DFT results

Formula & Case & Functional & Largest Nb-F bond length inside the adsorbate [angstrom] \\
\hline
NbF5 adsorbed on Si-terminated NbSi2(10-12) precovered with 5.2 I per nm² & 1.53 nm² cell & rev-vdW-DF2 & 1.90 \\